First-principles data

Calculations on Ti2WPd [P4/mmm] with MACE-MPA-0 (machine-learned potential) yield a bulk modulus of 159 GPa.